Simulation summary

InAl3Sb4 in Amm2 (+2% uniaxial strain along [001]) was studied in GLLB-SC, where its calculated band gap equals 1.20 eV. LaAgO2 in R-3m, No. 166 (at 5 GPa) was studied in HSE06@PBE (remark: doubtful: the step to a band edge, which was taken from another method's bands, may not hold here), where its calculated band gap equals 4.29 eV.